Calculated properties

DFT-PBEsol gives LaZrPb [P4/nmm] a mean atomic volume of 28.7 Å³/atom.